First-principles data

With r2SCAN+SOC, we obtain for the (001) facet of CaRhSn2 (Cmcm) (3.7 Å film) a density of electronic states g(E) within roughly 0.2 eV on either side of the Fermi level of 1.043 states/eV per atom. Calculations on the (110) facet of Mg3Au2Zn (P4/mmm) (11.7 Å film) with HSE06 hybrid DFT yield a density of electronic states g(E) within roughly 0.2 eV on either side of the Fermi level of 0.274 states/eV per atom. Calculations on Rb4Hg2O (C2/m) with BEEF-vdW yield a density of electronic states g(E) within roughly 0.2 eV on either side of the Fermi level of 0.380 states/eV per atom. With GAM, we obtain for the (100) facet of ZrInTe (I4/mmm) (4.0 Å film) a density of electronic states g(E) within roughly 0.2 eV on either side of the Fermi level of 1.196 states/eV per atom.